First-principles data

r²SCAN+rVV10 predicts that Sc₂SrTe₄ [P2/c, #13] has a calculated Eg^dir of 0.86 eV. r2SCAN meta-GGA gives Nb₂O₁₀Sr₃Ti [Cmcm, #63] a volume per atom of 13 A^3/atom. GGA-PBE predicts that LiMgPt [F-43m, #216] has a volume per atom of 19 A^3/atom. r²SCAN+rVV10 gives Ac₃Au₄Ba [Pm, #6] a maximum plasma frequency over all directions of 3.13 eV and a largest minus smallest principal plasma frequency of 0.27 eV. r2SCAN meta-GGA predicts that V2Be3B [P63/mmc] has a crystal density of 4.35 g/cm³, a decomposition energy (negative if stable) of 99 meV/atom, a cohesive energy Ec of 4.84 eV atom⁻¹ and a DOS at the Fermi level of 0.47 per eV per atom. r2SCAN meta-GGA predicts that CaH₃Ra [Pm-3m, #221] has a highest Γ-point phonon frequency without LO–TO splitting of 1159 cm⁻¹, a frequency of the lowest-lying optical mode of 95 cm⁻¹ and a H vibrational wavenumber (in phase with its own images) of 722 cm⁻¹. r²SCAN with independent particles and HSE06's gap, at 589 nm gives F₂MoO₃Sn [P1, #1] an optical birefringence at λ = 589 nm (provided ħω is below the direct bandgap) of 0.285 and a refractive index at 589 nm (for photon energies below the direct gap) of 2.17. HSE06 hybrid DFT predicts that S₂Sc₂Te [Immm, #71] has a calculated Eg^dir of 2.13 eV.